First-principles data

At the r2SCAN+rVV10 level, polar orthorhombic (Pca21) HfO2 with La on 3.12% of the cation sites and Ta on 3.12% of the cation sites (stress-free, one quasi-random Hf30LaTaO64 cell) shows a mean Born effective charge on La atoms of 4.33 e, a mean Born effective charge on Hf atoms of 5.21 e, a mean Born effective charge on Ta atoms of 6.19 e and a mean Born effective charge on O atoms of -2.61 e. At the RPBE//r2SCAN+rVV10 level, the etch step (*O)2SiF2 + CH3F(g) → (*O)SiF3 + *OCH3 (CH3F breaking the Si-O back bond; once the site has reacted with 1 HF) on α-cristobalite SiO2(101) with 4.9 F per nm² (1.63 nm² cell) (remark: not checked against measurements) shows an E_ads = E(surface + reactant) − E(surface) − E(reactant) of 0.08 eV, a reaction energy from separated reactants to product of 0.36 eV and a product energy relative to the separated reactants at the best site found of 0.18 eV. According to HSE06 on r2SCAN+rVV10 geometries, t-phase Hf₀.₅Zr₀.₅O₂ (space group P42/nmc) with 3.12 cation% Te (unstressed, disorder represented by a single Zr₁₆Hf₁₅TeO₆₄ quasirandom cell) (remark: the same calculation in r2SCAN+rVV10 missed its lab check) has a relative energy with respect to the ferroelectric Pca2_1 phase of 61.0 meV per formula unit. According to r2SCAN ΔSCF on r2SCAN+rVV10 geometries, a surface Mo atom (bonded to 10 Mo, and to C of the adsorbate; 0.1 Å above the adsorbate-free surface's top heavy atom; one of 2 alike) beside intact adsorbed 3-hexyne on bare Mo(110) slab (0.89 nm⁻² coverage) (remark: its lab check passed, but had no case like this) has a BE(Mo 3d5/2) relative to the Fermi edge with single-line experimental calibration of 227.86 eV, a ΔBE(Mo 3d5/2) vs. the substrate peak of -0.03 eV, a Mo 3d5/2 core-level shift excluding final-state screening, relative to the same line of the substrate of 0.05 eV and a final-state contribution to the Mo 3d5/2 core-level shift relative to the substrate peak of -0.08 eV.